| Formula | Symmetry | Case | Method | Density of states within about 0.4 eV of the Fermi level [states/eV per atom] |
|---|---|---|---|---|
| GaRh9W2 | P4/mmm | - | PBEsol | 0.695 |
| CrMo3Ta2C6 | P3m1 | neutral Ta vacancy (VTa) (site 1 of 2), 48-atom cell | r2SCAN | 0.379 |